Simulation summary

CoNi7Ge4 (Pm), neutral Ni vacancy (site 3 of 7), 24-atom supercell, referenced to the pure elements
functional: GGA-PBEsol
formation energy E_f: 0.62 eV

Pd3Tl2Se2 (R-3m), neutral Tl vacancy (8-fold site), 28-atom cell, from the pure elements
functional: GGA-PBEsol
formation energy E_f: 1.47 eV